Computed values

formula, space group, system, method, result
MgPtO₂(OH)₂, P2₁/c, -, r2SCAN, formation energy -1.44 eV atom⁻¹
PdW₂N₃, P6̄m2, (101̄1) surface, r2SCAN, surface energy γ 2.27 J m⁻²
Rh3Hg2P, P4132, -, PBEsol, magnetization M 0.00 μB per atom
Mg2HgCdS4, I-42m, -, HSE06, magnetization M 0.00 μB per atom